Computed values

We ran LAK on r2SCAN geometries on P-doped Si₃Ge (P-4m2) with 4.17% of the Si sites substituted (1.5×10²¹ cm⁻³) (ordered alloy, periodic array of neutral dopants, site beside 4 Si, at the undoped r2SCAN lattice, site symmetry -42m, no spin-orbit coupling) (remark: the same calculation in HSE06 missed its lab check; another form is close in energy, and other methods may prefer it) and found that its optical effective mass along the c axis (undoped host, rigid bands, same electron concentration) is 0.508 m_0 and its optical effective mass perpendicular to the c axis (undoped host, rigid bands, same electron concentration) is 0.457 m_0.